* gahnite (ZnAl$_2$O$_4$), (100) surface: DFT-r2SCAN VBM depth below vacuum 6.10 eV